DFT results

Calculations on BaSrCuAg (F4̄3m, cubic) with PBEsol (remark: without LO-TO splitting) yield a maximum zone-center phonon frequency (no LO-TO splitting) of 107 cm^-1.
Calculations on SrMgAsCl (R3m, rhombohedral) with TASK (remark: doubtful) yield a reciprocal of the direction-averaged inverse hole effective mass of 0.555 m₀.
Calculations on Heusler YCu₂In with PBEsol (remark: without LO-TO splitting) yield a maximum zone-center phonon frequency (no LO-TO splitting) of 192 cm^-1.
Calculations on Ba₆InGaO₁₀ (I4̄2m, tetragonal) (-1.5% biaxial strain in the (001) plane) with CHGNet 0.3.0 (machine-learned potential) yield a strain energy of 2.060 meV per atom and an average of the two in-plane principal stresses (tension taken as positive) of -1.138 GPa.